First-principles data

At the finite-field PBEsol level, those unreacted C-H bonds that were held in place (11 per cell) around the step C-H* + Hf(NMe2)4 → C-Hf(NMe2)3* + HNMe2 on diamond(111) with 1 ML of H (one on each surface C atom) (simulation cell of 0.9 nm²) (remark: not checked against measurements; the product may have lower forms; each bond is taken as a local mode) shows a sum of the infrared intensities of their stretching vibrations after the step, for light polarized along the surface normal of 124 km/mol.
According to finite-field PBEsol, those unreacted Si-H bonds that were held in place (3 per cell) around the step O-H* + O-HfCl3* → (O)2HfCl2* + HCl (earlier: HfCl4 binds at O-H and loses Cl as HCl) on (2×1)-reconstructed Si(100) surface with each dimer capped by one OH and one H and all OH on the same side of the row (simulation cell of 1.2 nm²) (remark: not checked against measurements; the product may have lower forms; each bond is taken as a local mode) has a sum of the infrared intensities of their stretching vibrations after the step, for light polarized along the surface normal of 21 km/mol.